Computed values

According to r²SCAN, C_Si in alpha-quartz silica (net spin moment: 1 μB for charge +1, 0 μB for charge 0) (remark: one vibration describes it poorly; from an extrapolated curve; such values missed their lab check) has a mean number of phonons emitted (Huang–Rhys factor) on relaxing in charge state +1 from the charge 0 geometry of 50.